First-principles data

Compound & Symmetry & System & Theory & Remark & Result \\
\hline
ordered Mg$_{0.2}$Zn$_{0.8}$Zr & P4/mmm, no. 123 & - & r2SCAN+SOC & doubtful: it includes the strain energy of another functional's geometry & energy of formation -0.2 eV per atom \\
Hf$_6$Zr$_2$C$_3$N$_5$ & Cm, no. 8 & neutral N-site vacancy (site 1 of 5), 48-atom cell, from the pure elements & DFT-PBEsol & - & defect formation energy 3.4 eV \\